DFT results

Crystal	Space group	Case	Theory	Remark	Result
MnNiGe	P63/mmc	spins parallel	PBEsol	-	largest local spin magnetic moment μ_spin 2.580 μ_B; near-Fermi-level density of states (DOS, window half-width ≈ 0.4 eV) 0.695 states/eV per atom; spin polarization around the Fermi energy -17.42 %
Cr4WTa5	P4/mmm, No. 123	at 3 GPa	PET-OMat-S (machine-learned potential)	-	volume 15.1 Å3/atom
CuSiF6	P-31c, No. 163	-	r2SCAN+rVV10	-	magnetic moment per atom 0.12 Bohr magnetons per atom
Zn11Mn3	Immm, No. 71	-1% biaxial strain in the (001) plane	PBEsol	-	distance from Zn to its farthest first-shell neighbor 2.813 Å; strain component in the direction normal to (001) 0.586 %
In4B2As5Sb	P3m1	-	SevenNet-0 (machine-learned potential)	without LO-TO splitting	highest Γ-point phonon frequency 567 1/cm
PbGeBr4	C2, No. 5	-	HSE06	-	theoretical direct band gap 3.354 eV
NiSiP2	P-4m2, No. 115	+1% biaxial strain in the (001) plane	r2SCAN	-	volume 16.8 Å3/atom
RhAl	P213	-	optB86b-vdW	-	theoretical band gap 0.00 eV
C8H14O4	P1, No. 1	+1% biaxial strain in the (010) plane, other dimensions held	HSE06+D3(BJ)	doubtful	me* 6.32 m_0
CdCoRhTi	F-43m, No. 216	-	r2SCAN	doubtful: it includes the strain energy of another functional's geometry	formation energy per atom -0.25 eV per atom
Sc2Ca6O	Fm-3m, No. 225	-	HSE06	-	theoretical band gap 0.00 eV
Hg3Mg5S7Se	P3m1	-	HSE06	-	crystal density 4.374 g/cc; average nearest-neighbor distance 2.487 Å; lattice parameter a 4.105 Å; c-axis lattice parameter 26.70 Å; mean Mg-site bond distance (CN = 4) 2.489 Å